DFT results

compound  space group  method  result
TaTiVZrS8  P2/m  r²SCAN+D3(BJ)  DOS near EF (about ±0.4 eV) 0.249 states/eV per atom; degree of spin polarisation around EF 60.32 %; largest on-site spin moment 1.673 μ_B
Hf4Ag3AuCu16  P-43m  TM  DOS near EF (about ±0.4 eV) 0.441 states/eV per atom
HfSnSi₄CGe₅  R3  mTASK  DOS near EF (about ±0.4 eV) 0.368 states/eV per atom
BaCa3Rh6Cu2  R3m  HSE12s  DOS near EF (about ±0.4 eV) 0.595 states/eV per atom